Bi3LiNa5 (Ama2) by DFT-r2SCAN -> E_form -0.48 eV/atom
hexagonal MnCsF3 by DFT-r2SCAN -> E_form -2.98 eV/atom